Simulation summary

compound & symmetry & functional & result \\
\hline
cubic dinitrogen tetroxide & Im$\bar{3}$ & r2SCAN+rVV10 & DOS effective mass m$_{d}$* of the conduction band 13 mₑ; effective density of states in the conduction band at room temperature 1.2e+21 cm^-3; energy separation to the next conduction band 0.00 eV; hole eff. mass 2.6 mₑ; valence-band density-of-states effective mass 4.4 mₑ; valence-band effective DOS at room temperature 2.3e+20 cm^-3 \\
orthorhombic ZnCa$_{2}$Sr$_{5}$ & Pbam & DFT (r2SCAN) & nearest-neighbour bond length d(Ca–Zn) 3.31 angstrom; nearest-neighbour bond length d(Sr–Zn) 3.37 angstrom; minimum Sr–Sr interatomic distance 4.07 angstrom \\